{"formula": "the aqueous reaction CH3C(O)OOH + GeH2(SiH3)2 → CH3COOH + GeH2(SiH3)(OSiH3)", "case": "undissociated molecules at 1 mol/L in pure water, no explicit solvent", "xc": "LC-ωPBE-D3(BJ)/SMD//B3LYP-D4", "remark": "checked against only a few measurements", "free-energy change ΔG from reactants to products at 25 °C [kJ mol⁻¹]": -416.1}
{"formula": "Cl in place of one Ti atom 4.2 Å below the TiN(100) surface", "xc": "rev-vdW-DF2", "remark": "this method missed its lab check on pure metals; run without spin, though it may be magnetic", "formation energy of substitutional Cl on the Ti site relative to HCl(g) − 1/2 H2(g) and Ti(s) [eV]": 8.76}
{"formula": "breakdown of adsorbed Al(CH3CH(CH2)CH3)2I into surface-bound Al(CH3CH(CH2)CH3)I and CH3CH(CH2)CH3 fragments on the aluminum-terminated (110) face of Al3Ti", "xc": "rev-vdW-DF2", "remark": "this method missed its lab check; no saddle, as the path falls straight to the products; the top lies below the separated reactants or products", "barrier along the proposed path, relative to the adsorbed reactant [eV]": -0.08, "apparent activation energy along the proposed path, relative to the reactant in the gas phase [eV]": -1.56}
{"formula": "o-HfO2", "sg": "Pca2_1, No. 29", "case": "native O interstitial, charge +1, spin 1/2, about C1 symmetry, nucleus: O with 1 O at 1.32 Å and 3 Hf at 2.15 to 2.85 Å, part of the defect, 1.32 Å from the atom with the most spin", "xc": "HSE06", "remark": "this charge is never the stable one; the electron may be partly the host's own", "spin-up minus spin-down p occupation in the atom's PAW sphere [electrons]": 0.296}
{"formula": "InP", "sg": "F-43m, No. 216", "case": "Sn on In's site at the coherent twin boundary on (111), rotation-type twin, total supercell charge +1", "xc": "HSE06 on r²SCAN geometries (VASP)", "remark": "not checked against measurements; uncertain by about 0.005 eV from the potential step across the fault", "dopant segregation energy at the site closest to the fault plane, taken from the side of the polar fault with the lower dopant energy, negative values meaning segregation is favored [eV]": 0.017, "minimum segregation energy over sites near the planar fault, for the side of the polar fault on which the defect has the lower energy, negative if bound to the fault [eV]": -0.002}
{"formula": "CaNi2Zn3", "sg": "P6/mmm, No. 191", "case": "geometry optimized at the r²SCAN level", "xc": "LAK + Boltzmann transport with a constant mean free path", "remark": "not checked against measurements", "transverse orbital magnetoresistance ratio averaged over three axes for field times mean free path of 100 T nm [%]": 6.8, "transverse orbital magnetoresistance ratio averaged over three axes for field times mean free path of 1000 T nm [%]": 96, "relative resistivity change from orbital motion in a longitudinal magnetic field, averaged over three axes at Bℓ = 100 T nm [%]": 3.3, "relative resistivity change from orbital motion in a longitudinal magnetic field, averaged over three axes at Bℓ = 1000 T nm [%]": 36}
{"formula": "W/o-Hf0.5Zr0.5O2/W stack in short circuit ((001)-oriented Pca2_1 film, (110)-oriented metal)", "case": "8 cation planes thick, ordered alloy, bcc W strained to fit the film, abrupt single-domain model, polarization counted from cubic fluorite, with 1 O removed for each outermost cation at its top interface, polarized toward the top interface, planes counted from the interface that the polarization points away from", "xc": "r²SCAN+rVV10", "remark": "not checked against measurements", "PDOS of cation plane 7 at the Fermi level [per eV per cation]": 0.058, "PDOS of cation plane 8 at the Fermi level [per eV per cation]": 0.43}
{"formula": "decomposition of CHCHCHCHCH* to CHCHCHCH* + CH* on the Si-terminated (10-11) facet of hexagonal-phase MoSi2", "xc": "optB88-vdW//rev-vdW-DF2", "remark": "the same calculation in rev-vdW-DF2 missed its lab check", "activation energy from the adsorbed reactant [eV]": 1.17}
{"formula": "near-interface Si dangling bond with three Si back-bonds at SiO2/Si(001)", "case": "0.7 Å into the Si from interface 2, total charge 0, reaction: Si-H → bare Si + H on a nearby anion", "xc": "RPBE", "remark": "one path at one site in one model; the end is hardly a minimum; the same calculation in HSE06 missed its lab check", "activation energy of the reverse reaction [eV]": 0.00, "reaction energy (negative = exothermic) [eV]": 2.17}
{"formula": "interstitial H in amorphous InGaZnO4 of low density (4.75 g/cm³)", "case": "168-atom sample no. 5", "xc": "DD-PBE0 + transition-state theory with r²SCAN prefactors", "remark": "a learned potential made the glass; the activation energy is too high, to judge by measurements", "log₁₀(D / cm² s⁻¹) in charge state +1 at 100 °C": -21.8, "log₁₀(D / cm² s⁻¹) in charge state +1 at 200 °C": -17.4, "log₁₀(D / cm² s⁻¹) in charge state +1 at 300 °C": -14.6, "log₁₀(D / cm² s⁻¹) in charge state +1 at 400 °C": -12.6}
{"formula": "gas-phase DEA reaction SnFI2 + e⁻ → SnI2⁻ + F", "xc": "PBE0-D3(BJ)//ωB97X-D3(BJ)", "remark": "not checked against measurements", "thermochemical threshold at 0 K [eV]": 1.19}
{"formula": "SiO2 glass with six Si atoms per OH group (represented by Si36O75H6)", "case": "one CO2 molecule, in the ring of 9 Si and 9 O forming one cell's limiting constriction, whose centre lies 1.22 Å from the nearest atom of the undistorted network, shortest contact 2.44 Å for C···O", "xc": "transition-state theory on r²SCAN+rVV10", "remark": "not checked against measurements; the glass is a bond-switching model; may hold only below about 10^4 Pa; a lower path may be missing; uncertain by an order of magnitude or more; a real film may be far more permeable", "log₁₀ gas permeability in mol·m/(m²·s·Pa), that cell, dilute limit, 25 °C": -36.2}
{"formula": "GaSb", "sg": "F-43m, No. 216", "case": "Ge on Ga's site at the coherent twin boundary on (111), rotation-type twin, total supercell charge +1", "xc": "PBEsol on r²SCAN geometries", "remark": "not checked against measurements", "dopant segregation energy at the site closest to the fault plane, taken from the side of the polar fault with the lower dopant energy, negative values meaning segregation is favored [eV]": -0.019}
{"formula": "non-crystalline Al2O3 with 7.2 surface OH groups per square nanometer", "case": "reaction O-H* + WCl5 → O-WCl4* + HCl at a full inhibitor layer of bis(dimethylamino)dimethylsilane (bound by SiMe2(NMe2)2 + H* → SiC4H12N* + C2H7N; 1.8 per nm²), less one molecule per cell,, slab cell with a surface area of 1.11 nm²", "xc": "HSE06-D3(BJ)//r²SCAN+rVV10", "remark": "not checked against measurements; one patch of a glass that a learned potential made; the slab has a lower form", "ETS relative to the separated reactants [eV]": -1.47, "surface reaction barrier starting from the adsorbed state [eV]": 0.64, "change in transition-state energy on inhibition, inhibited minus uninhibited, most favourable site on each surface [eV]": 0.07, "energy change of reaction from isolated reactants to adsorbed products [eV]": -2.38, "reaction energy from the separated reactants to the separated products [eV]": -1.93}
{"formula": "surface reaction CH3C(C)CHC(CH3)CH2O_ads → CH3C(C)CHC(CH3)CHO_ads + H_ads on single-crystal Ru(0001)", "xc": "rev-vdW-DF2", "r(C···H) of the scissile bond in the transition structure [angstrom]": 1.54, "modulus of the imaginary harmonic frequency of the transition structure on a rigid slab [cm^-1]": 826, "Bader charge on the adsorbate in the transition state (net) [e]": -1.09, "ΔE_ZPE‡ for the forward reaction [eV]": -0.17}
{"formula": "hydroxylated α-cristobalite SiO2(101) with 4.9 single silanols per nm²", "case": "reaction O-SiMe2(NMe2)* + MeOH → O-SiMe2(OMe)* + HNMe2 (co-reactant's ligand exchange; following O-H* + SiMe2(NMe2)2 → O-SiMe2(NMe2)* + HNMe2; the grafted Si is bonded to one O of the surface), lateral cell area of 1.63 nm²", "xc": "RPBE//r²SCAN+rVV10", "remark": "not checked against measurements", "precursor-state adsorption energy before reaction (negative = bound) [eV]": -0.26, "reaction energy from separated reactants to separated products [eV]": -0.45, "energy of reaction from isolated reactants to isolated products, at the best site identified [eV]": -0.57}